First-principles data

[DFT-PBEsol] ScTlGeI6 [P312]: Debye temperature ΘD from the average sound velocity = 108.8 K